First-principles data

Ag2S3 (space group Fdd2); HSE06; valence-band Nv*K* at the HSE06 level 1.1; HSE06 hole effective mass along the lightest direction 0.36 m0; largest principal hole effective mass (HSE06) 0.89 m0; smallest HSE06 direct gap between the top two valence bands near the band edge 0.53 eV; assured hole Fermi surface complexity factor (HSE06) 1.1; assured DOS mass md* for holes from HSE06 0.63 m0
SnTe (space group R3m); HSE06; valence-band Nv*K* at the HSE06 level 4.2; HSE06 hole effective mass along the lightest direction 0.05 m0; largest principal hole effective mass (HSE06) 0.09 m0; smallest HSE06 direct gap between the top two valence bands near the band edge 1.70 eV; assured hole Fermi surface complexity factor (HSE06) 3.9; assured DOS mass md* for holes from HSE06 0.17 m0
TlPbF3 (space group Pnma), carriers: both; HSE06; valence-band Nv*K* at the HSE06 level 1.0; assured hole Fermi surface complexity factor (HSE06) 1.0; smallest HSE06 direct gap between the top two valence bands near the band edge 0.72 eV; heavier of the HSE06 electron and hole DOS masses 1.14 m0
NaCl-type YbTe; HSE06; valence-band Nv*K* at the HSE06 level 1.7; HSE06 hole effective mass along the lightest direction 1.20 m0; largest principal hole effective mass (HSE06) 1.20 m0; smallest HSE06 direct gap between the top two valence bands near the band edge 0.00 eV; assured hole Fermi surface complexity factor (HSE06) 1.7; assured DOS mass md* for holes from HSE06 1.70 m0
Li3CdZn2In3As3P3 (space group #25), carriers: both; HSE06; valence-band Nv*K* at the HSE06 level 2.0; assured hole Fermi surface complexity factor (HSE06) 2.0; smallest HSE06 direct gap between the top two valence bands near the band edge 0.17 eV; heavier-carrier mean m* from HSE06 0.25 m0
In2MoN4 (space group Fd-3m); HSE06; valence-band Nv*K* at the HSE06 level 2.4; HSE06 hole effective mass along the lightest direction 0.69 m0; largest principal hole effective mass (HSE06) 0.69 m0; smallest HSE06 direct gap between the top two valence bands near the band edge 0.01 eV; assured hole Fermi surface complexity factor (HSE06) 2.4; assured DOS mass md* for holes from HSE06 1.23 m0
Al2GeSe (space group #122); HSE06; valence-band Nv*K* at the HSE06 level 6.2; HSE06 hole effective mass along the lightest direction 0.56 m0; largest principal hole effective mass (HSE06) 0.83 m0; smallest HSE06 direct gap between the top two valence bands near the band edge 0.03 eV; assured hole Fermi surface complexity factor (HSE06) 1.9; assured DOS mass md* for holes from HSE06 1.48 m0
thortveitite (Sc2Si2O7) (space group C2/m); HSE06; valence-band Nv*K* at the HSE06 level 2.0; HSE06 hole effective mass along the lightest direction 1.83 m0; largest principal hole effective mass (HSE06) 6.69 m0; smallest HSE06 direct gap between the top two valence bands near the band edge 0.04 eV; assured hole Fermi surface complexity factor (HSE06) 1.1; assured DOS mass md* for holes from HSE06 3.48 m0